Computed values

| compound | space group | case | method | remark | magnetic moment [μB/atom] | expt. |
|---|---|---|---|---|---|---|
| Ba2HgCoO4 | P4/mmm | - | optB88-vdW | - | 0.22 | - |
| NiAs-type chromium antimonide | P63/mmc | +3.6% biaxial strain in the (10-10) plane | SCAN | - | 1.54 | - |
| PrOCl (praseodymium oxychloride) | P4/nmm | +1.5% biaxial strain in the (001) plane | LDA | - | 0.67 | - |
| CsCl-type NiMn | - | at 5 GPa | rSCAN | - | 2.30 | - |
| MgCdCr4Se8 | F-43m | spins ferromagnetic | PBE | - | 0.86 | - |
| TiCr3O6 | R3 | - | LDA | - | 0.20 | - |
| CoFe intermetallic | R-3m | at 7.5 GPa | PBE | - | 2.00 | CoFe (phase not stated) at ambient pressure: saturation moment per atom 2.4 μB (293 K) |
| tungsten vanadium oxide (WV3O8) | Cmmm | - | optB88-vdW+U | - | 0.42 | - |
| LiCoMn3O8 | R-3m | - | r2SCAN | - | 0.69 | - |
| SmO | F-43m | at 12 GPa | PBE | - | 2.99 | - |
| half-Heusler IrMnSb | - | - | WC | - | 1.02 | saturation moment per atom 1.27 μB (C1_b half-Heusler) |
| Ba3IrMn2O9 | R3m | -3% biaxial strain in the (0001) plane | RPBE | - | 0.05 | - |
| CdMnTi2O6 | R3 | +3.6% shear strain between [11-20] and [0001] | LDA+U | - | 0.50 | - |
| yttrium iron aluminum oxide (Y2FeAlO6) | Fm-3m | - | TPSS | - | 0.10 | - |
| Mn2Sb (dimanganese antimonide) | P4/nmm | - | revTPSS | not the ground state | 1.77 | saturation moment per atom 0.627 μB (tetragonal) |
| lead titanium manganese oxide (Pb2TiMnO6) | Fm-3m | - | LDA | not the ground state | 0.30 | - |
| La2RuAlO6 | P4/mmm | - | vdW-DF | doubtful | 0.04 | - |
| MnFePtPd9 intermetallic | P3m1 | - | PBE | - | 0.85 | - |
| manganese chromium tantalum oxide (Mn2Cr2Ta2O9) | C2/c | - | PBE+U | - | 1.20 | - |
| LiMg6MnO8 | P4/mmm | +2% biaxial strain in the (100) plane | r2SCAN | - | 0.25 | - |
| Co5Ge2Si3 | P4/mmm | - | PW91 | - | 0.30 | - |
| chromium selenide (Cr3Se4) | - | atomically thin sheet, +2% uniaxial strain along a shortest lattice vector, other dimensions held | LDA | - | 1.43 | - |
| Mn2PdZn | P4/mmm | on the lattice of Mn2AuZn | LDA (VWN) | - | 1.96 | - |
| chromium iron carbide (Cr12Fe11C6) | Fm-3m | - | PBE | - | 0.39 | - |
| NiRu intermetallic | R-3m | on the lattice of NiCu | LDA | doubtful | 0.00 | - |
| Mn3AuZn2 intermetallic | Cmmm | -0.8% uniaxial strain along [001] | WC | - | 1.63 | - |
| FePdNiPt | P4/mmm | - | PBEsol | - | 1.13 | - |
| Fe2Ni intermetallic | I4/mmm | - | r2SCAN | - | 2.08 | - |
| YCoGa intermetallic | Pnma | - | PBE | - | 0.00 | - |
| Pb2FeTaO6 (lead iron tantalate) | Fm-3m | +3% uniaxial strain along [111] | PBEsol | not the ground state | 0.50 | - |
| iron platinum arsenide (FePtAs) | P-62m | -1.2% biaxial strain in the (0001) plane | PBE | - | 0.91 | - |
| VSe2 (vanadium diselenide) | P-3m1 | - | WC | - | 0.00 | - |